compound & case & method & remark & magnetic moment within the AlCl3's atomic spheres (at 19.3 fs) [μB] & magnetic moment within the AlCl3's atomic spheres (at 41.8 fs) [μB] & magnetic moment within the AlCl3's atomic spheres (at 73.3 fs) [μB] & magnetic moment within the AlCl3's atomic spheres (at 158.8 fs) [μB] & magnetic moment within the AlCl3's atomic spheres (at 337.3 fs) [μB] & magnetic moment within the AlCl3's atomic spheres (at 464.8 fs) [μB] \\
\hline
rearranged amorphous Al2O3 with OH, then modified by adding 5.4 HCl per nm² & recoil ejection of AlCl3 from the surface, single 5.273 eV recoil event, entire AlCl3 fragment knocked perpendicularly away from the surface, initially held by 1 Al–O bond with its Al atom 1.57 Å lower than the highest atom, lateral cell area 1.11 nm², 0 K & r²SCAN molecular dynamics & may be off, as the trajectory didn't conserve energy well; a learned potential made the glass & 0.00 & 0.00 & 0.00 & 0.00 & 0.00 & 0.00 \\